Relaxed structures from a DFT study of amorphous Ru24Mo36N40; melt-quenched

They can include metastable forms, forms that only their symmetry keeps from distorting, and reference structures, such as a clean host or a free molecule. Many lattices were held, and may come from another functional. Learned potentials proposed many of the starting structures, and made any amorphous part.

A cell of the glass (50 Mo, 56 N and 34 Ru atoms), relaxed in PBEsol with its volume free:
140
Lattice="11.9546 0 0 0 11.9546 0 0 0 11.9546" pbc="T T T"
Ru 11.046 11.067 0.026
Mo 4.143 1.08 0.126
Mo 6.14 10.533 0.139
Mo 10.223 5.823 0.191
Mo 1.279 6.006 0.223
N 0.671 2.297 0.314
Mo 7.756 7.473 0.289
Ru 1.77 11.054 0.325
Ru 6.998 1.354 0.574
N 11.635 7.233 0.737
N 7.305 3.496 0.812
Mo 3.986 4.472 0.892
N 7.735 11.452 0.93
N 5.883 7.362 1.03
Ru 11.793 3.838 1.242
Mo 10.138 8.595 1.303
Mo 3.826 9.689 1.281
Ru 2.267 2.651 1.513
Mo 1.005 8.717 1.543
Ru 3.137 7.053 1.612
N 3.31 11.642 1.591
Mo 9.09 3.485 1.7
Mo 9.488 0.031 1.752
N 10.204 1.828 1.85
Ru 0.071 1.027 1.974
N 5.578 10.119 2.054
N 10.409 5.103 2.181
N 8.361 8.338 2.203
N 5.255 4.584 2.437
Ru 1.911 4.976 2.404
N 6.293 1.183 2.452
Ru 8.906 6.432 2.471
Mo 7.468 10.023 2.589
Mo 6.563 3.11 2.686
Ru 4.371 1.109 2.782
Mo 5.871 6.444 2.769
Mo 11.524 10.559 2.834
N 1.767 1.366 3.03
N 11.531 8.445 3.018
Mo 11.688 6.438 3.097
Mo 2.089 11.229 3.131
N 8.403 3.421 3.506
Ru 2.899 8.685 3.542
N 8.478 11.479 3.513
Ru 3.834 3.64 3.556
N 7.468 6.346 3.754
Mo 0.817 3.001 3.913
Mo 4.847 10.553 3.983
N 1.117 5.04 4.216
Mo 6.817 0.587 4.312
Mo 3.139 6.219 4.319
N 6.549 9.481 4.372
N 5.055 6.155 4.622
N 10.776 10.578 4.594
N 2.945 10.325 4.748
Mo 11.829 0.442 4.918
Mo 2.662 1.409 4.931
N 11.208 2.351 4.866
N 10.747 6.324 4.867
Ru 5.291 8.062 5.061
Mo 11.306 8.399 5.054
Mo 8.67 6.606 5.236
Ru 5.11 2.158 5.27
Mo 8.08 3.234 5.339
N 5.245 0.039 5.415
Mo 9.145 11.525 5.436
N 8.254 1.341 5.655
Ru 2.298 3.955 5.768
N 2.041 7.037 5.783
Mo 0.397 5.88 5.936
N 9.6 8.248 5.904
N 6.307 3.612 6.002
Ru 4.694 4.721 6
N 1.425 0.399 6.144
N 8.761 4.949 6.124
N 6.932 7.191 6.19
Mo 2.607 8.879 6.198
Mo 6.206 10.314 6.25
N 0.544 9.115 6.404
Ru 11.674 3.193 6.605
N 8.256 10.284 6.634
N 4.618 9.131 6.734
N 10.71 11.883 6.666
Ru 9.63 1.585 7.122
Mo 8.171 8.438 7.241
N 11.203 5.003 7.334
Ru 0.418 10.931 7.292
Ru 3.693 2.625 7.384
Ru 2.976 6.226 7.404
Mo 9.437 4.172 7.749
Mo 5.588 7.549 7.673
Mo 1.287 1.546 7.835
N 4.886 5.6 7.827
Mo 6.219 3.066 7.883
N 2.356 10.166 7.92
Ru 0.793 7.721 8.035
Mo 4.096 11.125 7.969
N 3.197 0.864 8.166
Mo 7.948 11.543 8.231
N 6.83 1.317 8.412
Ru 1.703 4.035 8.418
N 6.012 10.854 8.384
N 10.968 7.36 8.865
N 7.328 7.665 8.924
Ru 3.147 8.566 8.87
Ru 10.608 9.335 8.853
N 0.681 11.937 8.979
N 7.569 3.928 9.137
Ru 10.648 0.107 9.277
Mo 8.549 2.013 9.347
Ru 11.368 2.834 9.273
Mo 4.135 4.578 9.323
Mo 11.649 5.436 9.301
N 9.261 10.647 9.398
Mo 9.084 7.059 9.567
N 4.802 7.785 9.6
Mo 6.149 9.301 9.64
Mo 1.2 10.069 9.716
Ru 3.126 2.094 9.754
Ru 2.11 6.322 9.826
Mo 5.964 0.322 9.988
Ru 9.195 4.38 10.256
Ru 3.768 10.715 10.605
Mo 0.64 1.028 10.727
Mo 11.812 7.868 10.663
N 2.663 0.421 10.898
Mo 6.573 3.728 10.898
Mo 1.461 3.764 11.003
Mo 8.587 11.737 11.013
N 5.101 5.088 11.091
Ru 9.343 9.207 11.065
N 5.686 1.993 11.151
N 8.365 5.964 11.19
N 7.371 9.219 11.262
Ru 2.575 8.382 11.355
Ru 10.16 1.743 11.503
Mo 4.725 7.019 11.465
N 3.279 2.96 11.679
N 0.495 9.632 11.696
N 10.211 3.781 11.875

A cell of the glass (50 Mo, 56 N and 34 Ru atoms), relaxed in PBEsol with its volume free:
140
Lattice="11.8726 0 0 0 11.8726 0 0 0 11.8726" pbc="T T T"
Ru 4.631 1.475 0.025
N 1.061 2.628 0.038
N 2.006 11.151 0.136
Ru 8.775 7.853 0.299
Mo 4.65 5.268 0.359
Ru 9.035 10.587 0.372
Ru 6.565 9.47 0.481
N 10.374 0.122 0.617
Ru 11.12 9.046 0.732
N 3.293 8.791 0.856
Mo 1.872 1.07 1.021
Mo 1.395 5.061 1.034
Mo 4.001 10.684 0.957
Mo 6.701 0.349 1.064
N 7.547 2.118 1.147
Ru 1.749 7.654 1.154
Mo 8.961 3.454 1.284
N 11.221 5.182 1.377
Ru 11.594 3.166 1.542
Mo 4.913 7.921 1.574
Ru 1.282 10.333 1.771
N 5.246 6.031 2.117
N 0.097 1.222 2.181
Mo 3.517 3.199 2.448
Ru 11.147 7.004 2.433
Ru 8.251 6.333 2.511
Mo 10.701 11.473 2.496
N 1.447 6.322 2.645
Mo 9.204 8.842 2.627
Ru 4.672 0.867 2.712
N 2.733 1.374 2.807
Ru 3.346 5.787 2.799
N 4.243 10.769 2.895
N 6.5 0.046 3.023
N 5.396 2.725 2.976
N 8.171 4.332 3.019
N 9.479 1.176 3.138
Mo 6.156 9.776 3.07
Mo 6.116 4.626 3.193
Mo 10.233 4.766 3.3
N 7.42 8.106 3.399
N 4.762 8.272 3.576
Mo 1.226 0.348 3.685
Ru 1.274 4.154 3.672
Ru 11.637 9.16 3.659
N 1.722 10.222 3.706
Mo 11.042 2.204 3.771
N 9.5 10.46 3.906
Mo 8.117 0.193 4.048
Mo 3.596 9.734 4.426
Mo 1.131 6.791 4.532
N 1.004 2.289 4.615
Ru 9.97 7.173 4.624
Ru 3.823 4.49 4.892
N 7.555 2.043 5.012
Mo 5.273 2.177 5.007
N 10.006 3.4 4.992
Ru 7.153 6.862 4.989
N 5.823 4.138 5.149
Mo 8.134 4.06 5.109
Mo 4.289 7.021 5.123
Mo 8.188 9.354 5.061
N 6.276 10.064 5.09
N 2.483 8.128 5.202
Ru 10.57 10.831 5.474
N 3.554 2.581 5.608
Mo 11.183 4.944 5.746
Mo 1.236 9.98 5.716
N 5.299 0.548 6.148
N 1.185 5.462 6.138
Mo 0.455 1.027 6.177
Mo 1.812 3.365 6.231
N 7.645 5.458 6.426
N 10.214 6.513 6.496
Mo 3.788 11.185 6.479
N 10.453 0.659 6.579
Mo 8.743 1.718 6.559
Ru 5.759 8.902 6.591
Mo 6.953 11.263 6.556
Mo 11.035 8.344 6.679
N 1.956 11.76 6.805
Mo 5.705 5.118 6.902
Mo 2.994 8.185 7.214
N 4.16 6.452 7.283
N 1.039 8.888 7.417
Mo 7.49 7.206 7.511
Ru 9.054 9.862 7.463
N 7.274 1.16 7.715
Ru 9.325 5.056 7.653
Mo 2.461 5.42 7.667
N 9.492 3.06 7.892
Ru 11.481 3.29 7.955
N 2.849 3.393 8.084
Ru 5.385 0.653 8.211
Ru 1.83 1.647 8.346
Mo 10.559 11.524 8.287
Mo 1.409 10.763 8.463
N 11.071 7.514 8.56
Ru 4.262 10.011 8.575
N 5.578 4.171 8.657
Ru 5.227 7.401 8.727
N 8.557 8.415 8.652
N 1.854 6.853 8.867
Mo 6.857 9.569 8.963
Mo 11.636 5.674 9.129
Mo 8.126 0.186 9.198
Mo 4.347 2.853 9.308
Ru 7.082 5.247 9.304
N 11.538 10.119 9.548
Ru 9.463 6.87 9.629
Mo 0.745 8.299 9.62
Ru 1.629 3.833 9.651
N 1.07 0.478 9.806
N 2.669 9.694 9.758
Mo 9.459 3.501 9.86
N 10.215 0.619 9.981
N 4.661 0.852 10.017
N 7.894 2.191 10.039
Mo 9.679 9.406 10.141
Mo 2.964 11.696 10.28
Mo 11.702 2.027 10.396
N 10.07 5.26 10.587
N 4.434 6.731 10.606
Ru 5.675 11.109 10.616
Ru 2.63 6.016 10.75
N 7.638 8.814 10.835
N 0.793 5.239 10.886
Ru 4.31 8.79 10.946
Mo 6.374 7.198 11.001
N 4.806 3.409 11.239
N 7.582 11.587 11.152
N 6.546 5.193 11.323
Mo 11.785 11.227 11.294
Mo 6.824 3.151 11.356
N 0.636 8.116 11.532
Mo 8.922 1.261 11.595
N 10.323 2.847 11.737
Ru 8.436 5.388 11.748
Mo 11.149 6.531 11.75
Ru 2.913 3.331 11.794

A cell of the glass (50 Mo, 56 N and 34 Ru atoms), relaxed in PBEsol with its volume free:
140
Lattice="11.9294 0 0 0 11.9294 0 0 0 11.9294" pbc="T T T"
N 3.696 0.534 0.076
Ru 11.682 1.16 0.148
Mo 1.473 7.17 0.05
N 9.565 7.296 0.124
Mo 6.718 9.378 0.053
Ru 4.428 3.191 0.179
N 0.143 5.664 0.153
N 2.441 3.613 0.383
N 3.313 6.194 0.388
N 11.807 8.448 0.374
N 4.912 8.83 0.526
Mo 10.153 5.384 0.583
Ru 6.884 2.477 0.768
N 6.448 6.206 0.813
Ru 7.542 11.864 0.783
Mo 2.321 1.742 1.1
Mo 3.896 10.567 1.098
Mo 10.075 9.005 1.198
Mo 1.178 9.742 1.208
Mo 8.158 6.832 1.544
N 7.942 8.902 1.462
Ru 5.106 0.836 1.595
Mo 3.378 7.91 1.554
N 9.445 10.962 1.574
Ru 11.176 2.992 1.862
Mo 3.235 4.859 1.942
Ru 6.045 4.595 1.971
Mo 9.655 0.941 2.182
N 10.283 4.669 2.413
Ru 8.526 3.685 2.453
Ru 0.456 0.693 2.743
N 1.51 4.901 2.84
N 1.733 8.332 2.788
N 4.096 6.523 2.903
N 4.165 9.561 2.882
Mo 7.841 10.359 2.923
N 0.519 10.627 2.945
Ru 7.27 1.176 2.982
Ru 4.362 2.892 2.976
N 10.479 8.572 2.985
Ru 3.01 0.705 3.321
Ru 1.616 2.919 3.419
N 8.121 7.225 3.449
Mo 10.412 10.72 3.514
Mo 5.273 11.103 3.677
Mo 11.71 4.813 3.825
Mo 2.455 10.064 3.788
Mo 2.113 6.585 3.916
Mo 0.189 8.798 4.139
N 6.312 9.378 4.119
Ru 6.485 3.281 4.229
N 0.003 6.838 4.232
Ru 9.941 6.987 4.222
Mo 4.763 8.068 4.237
Ru 11.11 2.295 4.304
Mo 4.84 5.348 4.425
N 8.677 3.784 4.483
Mo 7.725 5.561 4.457
N 8.815 10.007 4.661
N 4.518 0.557 4.858
N 7.075 1.456 4.933
Ru 8.941 0.769 4.99
Mo 7.656 8.256 5.135
Ru 1.191 1.06 5.199
N 6.174 6.697 5.208
N 1.913 11.215 5.33
N 1.308 5.247 5.441
N 3.476 6.674 5.362
N 11.404 10.263 5.426
Mo 3.527 2.261 5.539
N 10.785 1.123 5.775
N 3.945 4.191 5.765
Ru 9.947 4.651 5.886
Ru 10.001 8.928 6.01
Mo 0.716 3.467 6.118
Ru 5.695 9.832 6.164
Mo 8.137 2.918 6.285
Mo 0.09 6.783 6.285
Mo 3.43 8.42 6.344
Ru 8.092 10.697 6.349
Mo 3.558 11.341 6.394
Mo 5.946 0.763 6.457
Ru 1.16 9.856 6.508
Ru 5.603 3.769 6.862
Mo 2.715 5.386 6.905
Ru 6.925 6.219 7.003
Mo 10.746 11.454 6.962
N 4.097 1.167 7.211
Mo 9.542 6.839 7.311
Ru 10.525 2.227 7.392
N 2.238 3.242 7.359
N 6.759 2.222 7.744
N 9.371 3.787 7.692
Ru 8.174 0.772 7.811
Ru 7.487 8.641 7.756
N 3.574 6.934 7.885
N 0.991 5.881 8.063
Ru 11.206 9.004 8.226
Mo 11.3 4.779 8.255
Ru 5.057 8.316 8.27
N 11.622 0.733 8.353
N 6.597 4.818 8.4
Mo 1.765 7.725 8.372
N 1.224 9.65 8.495
Ru 3.131 10.277 8.536
Ru 9.067 10.352 8.641
Ru 6.142 10.742 8.601
Mo 0.887 2.323 8.685
Mo 3.664 2.585 8.654
Mo 4.726 5.518 8.892
Mo 8.619 4.925 9.248
N 10.223 6.216 9.174
N 2.39 1.355 9.585
N 5.064 1.51 9.613
Mo 6.896 6.764 9.648
Mo 6.14 3.184 9.684
N 0.193 3.707 9.83
N 4.613 10.614 9.832
Mo 9.46 7.856 9.984
N 10.551 9.592 10.049
Mo 11.093 11.594 9.969
Mo 8.444 0.344 10.232
N 4.292 3.946 10.186
N 4.893 7.178 10.18
N 2.166 7.691 10.282
Mo 0.725 9.261 10.564
N 10.212 1.242 10.7
N 7.573 8.26 10.679
Mo 3.892 8.881 10.694
N 7.395 1.986 10.801
N 7.082 10.937 10.814
Mo 1.953 0.06 10.999
Mo 5.48 0.276 10.985
N 9.428 4.352 10.996
Mo 5.026 5.594 11.483
N 2.433 10.092 11.527
Mo 0.631 3.842 11.679
N 0.23 11.139 11.72
Mo 9.241 2.554 11.776
Ru 7.584 4.827 11.758
